Within GGA-PBE, Ba1 Hf2 O6 Sr1 (P4/mmm) (under 5 GPa pressure) is found to have a change in volume of -2.930 %. As2 Bi1 Mg3 P1 (P6̄m2) (under 0.5 GPa pressure) was studied in GGA-PBEsol, where its change in volume equals -1.117 %.